TiLiP2O7 (space group P21, monoclinic) was studied in r²SCAN+U shifted to the HSE06 gap, where its refractive index at 589 nm (at 42° from c) equals 1.64, its refractive index at 589 nm (along b) equals 1.67 and its refractive index at 589 nm (at 24° from a) equals 1.67.

Ni9Y2Sr (space group R-3m, rhombohedral) was studied in r2SCAN, where its electrons per atom (filled shells, Y 4d) equals 2.3, its band centre from the Fermi level (filled shells, Y 4d) equals -2.58 eV, its electrons per atom (filled shells, Ni 3d) equals 8.9 and its band centre from the Fermi level (filled shells, Ni 3d) equals -1.87 eV.